Calculations on atomic I adsorbed on Ni/Si-terminated NiSi(111) precovered with 0.6 iPr-dad per nm² (1.54 nm² cell, iPr-dad: 1,4-diisopropyl-1,4-diazabutadiene) with r2SCAN+rVV10//rev-vdW-DF2 (remark: the same calculation in rev-vdW-DF2 missed its lab check on clean surfaces) yield an energy of adsorption (negative = exothermic) of -3.02 eV. Calculations on the band of the twist of SiH2 bonded to two O (one mode per cell) at the reacting site after the step O-SiH3* + H2O → O-SiH2(OH)* + H2 (earlier: SiH3(NiPr2) binds at O-H and loses NiPr2 as HNiPr2) on a-InGaZnO4 with 6.9 surface OH sites per nm² (1.2 nm² cell) with PBEsol (remark: not checked against measurements; one small patch, and a learned potential made the glass; the product may have lower forms; rough, from few k-points) yield an absolute IR intensity A per cell (E ∥ surface, both directions summed) of 9.4 km/mol.